orthorhombic RePt3Fe4 (Fmm2, no. 42) was studied in DFT-PBEsol (remark: not the ground state; doubtful), where its cell volume per atom equals 12.9 Å³/atom. The Se_{Cu} defect in chalcopyrite CuBS2 (sublattice concentration 1/8) was studied in PET-OMat-S (machine-learned potential), where its substitutional energy equals 3.53 eV. Within GAM, monoclinic RhCu5 (010) (C2/m, no. 12) (5.4 Å thick film) is found to have a N(E) within ~0.2 eV of EF of 0.550 states/eV per atom. Within sX-LDA, the S_{i}⁰ defect in orthorhombic chromium sulfide chloride (Pmmn, no. 59) (supercell of 24 atoms) is found to have a calculated largest energy gap near the Fermi level of 1.111 eV, a calculated energy of the lowest unoccupied state relative to the highest occupied state of 1.111 eV, a total magnetization of the cell of 24 Bohr magnetons and a maximum local spin moment of 3.452 Bohr magnetons.